Simulation summary

## MgZn3C4N8 (R-3m, #166)
DFT-PBEsol results
Hill shear modulus: 30.73 GPa
Hill Young's modulus E_H: 84.80 GPa
elastic stiffness c11: 153.0 GPa
elastic stiffness c12: 64.57 GPa
elastic stiffness c13: 79.40 GPa

## Fe5PtNi6 (Immm, #71)
DFT-r2SCAN results
magnetic moment per atom: 1.6 μ_B/atom

## Al5P2AsSb2 (Cm, #8)
DFT-r2SCAN results
remark: doubtful
m_e*: 0.32 m_0

## MgSc2TiO (P4/mmm, #123)
DFT-PBEsol results
enthalpy of formation: -1.2 eV atom⁻¹

## Li5PTe (P4/mmm, #123)
PBEsol+D3(BJ) results
direction-averaged hole mass m_h (harmonic mean): 0.427 m_0

## LaGaWO6 (P312, #149)
evGW@r2SCAN results
calculated E_g^dir: 5.329 eV

## Sn3Zn3SeTe5 (P2/m)
DFT-r2SCAN results
D(E) averaged from about 0.4 eV below to about 0.4 eV above E_F: 0.237 states/eV per atom

## ScGe2SbTe5 (P3m1, #156), under an applied pressure of 3 GPa
GW (G0W0@HSE06) results
remark: doubtful
calculated E_g^dir: 0.418 eV

## Na3Ag3Bi2 (R-3m, #166)
DFT-HSE06 results
calculated band gap E_g: 0.6 eV

## Mg2RuH6 (Fm-3m), at 6 GPa
r2SCAN-L results
calculated E_g^dir: 3.339 eV

## Cr2W5 (C2/m, #12), (010) in-plane biaxial strain of -2.4%
SevenNet-l3i5 (machine-learned potential) results
strain energy: 9.579 meV per atom
average in-plane stress (tensile positive): -4.361 GPa

## Al2CS (I-42d, #122)
SevenNet-l3i5 (machine-learned potential) results
mean atomic volume: 16 Å³ per atom

## Sn2H7N3O2 (P-1, #2)
rVV10 results
remark: without LO-TO splitting
highest optical phonon frequency at Γ: 3329 cm⁻¹

## CsAgAu2Se2 (C2/m, #12)
LAK results
direction-averaged hole mass m_h (harmonic mean): 0.558 m_0

## Zr2Pt6B (Fm-3m, #225)
PET-MAD-S 1.6 (machine-learned potential) results
mean atomic volume: 16 Å³ per atom

## BaCaCuZn4Ge3 (P-4m2, #115), (001) in-plane biaxial strain of -1.5%
DFT-r2SCAN results
mean atomic volume: 19 Å³ per atom